Computed values

AuGaTeS in Cc, no. 9 by r2SCAN+rVV10 → density 7.04 g/cm³, decomposition energy ΔEd (compound minus competing phases) 98 meV/atom, cohesive energy (E_coh) 3.46 eV/atom
Y2TiN3 in P-3m1 by DFT (r2SCAN) → density 5.85 g/cm³, decomposition energy ΔEd (compound minus competing phases) 120 meV/atom, cohesive energy (E_coh) 6.38 eV/atom, total DOS at the Fermi energy 0.25 per eV per atom
Ag2AlBSe4 in I-4, no. 82 by r2SCAN+rVV10 → density 5.49 g/cm³, decomposition energy ΔEd (compound minus competing phases) 33 meV/atom, cohesive energy (E_coh) 3.81 eV/atom
BaHf(PO4)2 in C2/m by DFT (r2SCAN) → density 4.70 g/cm³, decomposition energy ΔEd (compound minus competing phases) -15 meV/atom, cohesive energy (E_coh) 6.26 eV/atom
Lu(OH)2Cl in P21/m, no. 11 by rev-vdW-DF2 → density 5.90 g/cm³, decomposition energy ΔEd (compound minus competing phases) -31 meV/atom
ordered Cd0.25Zn0.75Se in P-43m, no. 215 by DFT (r2SCAN) → density 5.36 g/cm³, decomposition energy ΔEd (compound minus competing phases) 14 meV/atom, cohesive energy (E_coh) 2.76 eV/atom
La3Rh4Ge4 in Immm, no. 71 by DFT (PBEsol) → density 8.47 g/cm³, decomposition energy ΔEd (compound minus competing phases) -1 meV/atom, total DOS at the Fermi energy 0.50 per eV per atom [measured: density = 8.32 g/cm³ (U3Ni4Si4 type)]
Ba5B4O10F2 in C2/c, no. 15 by DFT (r2SCAN) → density 4.87 g/cm³, decomposition energy ΔEd (compound minus competing phases) 0 meV/atom, cohesive energy (E_coh) 6.26 eV/atom
La2MgZrO6 in P21/c by r2SCAN+rVV10 → density 6.19 g/cm³, decomposition energy ΔEd (compound minus competing phases) -4 meV/atom, cohesive energy (E_coh) 7.00 eV/atom
Ta2C in Pbcn, no. 60 by DFT (r2SCAN) → density 15.02 g/cm³, decomposition energy ΔEd (compound minus competing phases) 51 meV/atom, cohesive energy (E_coh) 8.49 eV/atom, total DOS at the Fermi energy 0.28 per eV per atom [measured: Ta2C (hexagonal): density = 15.1 g/cm³ (298 K), cohesive energy = 8.58 eV per atom (atomization energy from thermochemical data at 298 K)]
HfZr2O in Pnna, no. 52 by r2SCAN+rVV10 → density 8.87 g/cm³, decomposition energy ΔEd (compound minus competing phases) 22 meV/atom, cohesive energy (E_coh) 6.89 eV/atom, total DOS at the Fermi energy 0.42 per eV per atom
Y5S4Br in I4/m by DFT (r2SCAN) → density 4.97 g/cm³, decomposition energy ΔEd (compound minus competing phases) 120 meV/atom, cohesive energy (E_coh) 5.37 eV/atom, total DOS at the Fermi energy 0.48 per eV per atom
Sr3Al2Sn2 in Immm, no. 71 by r2SCAN+rVV10 → density 4.17 g/cm³, decomposition energy ΔEd (compound minus competing phases) -19 meV/atom, cohesive energy (E_coh) 3.52 eV/atom, total DOS at the Fermi energy 0.28 per eV per atom
CuInSeS in Cc, no. 9 by DFT (r2SCAN) → density 5.27 g/cm³, decomposition energy ΔEd (compound minus competing phases) 2 meV/atom, cohesive energy (E_coh) 3.54 eV/atom
Pt5Ga3 in Cmmm, no. 65 by DFT (r2SCAN) → density 16.53 g/cm³, decomposition energy ΔEd (compound minus competing phases) 24 meV/atom, cohesive energy (E_coh) 5.18 eV/atom, total DOS at the Fermi energy 0.31 per eV per atom
BiSn3Te4 in R-3m, no. 166 by r2SCAN+rVV10 → density 7.01 g/cm³, decomposition energy ΔEd (compound minus competing phases) 69 meV/atom, cohesive energy (E_coh) 3.07 eV/atom, total DOS at the Fermi energy 0.53 per eV per atom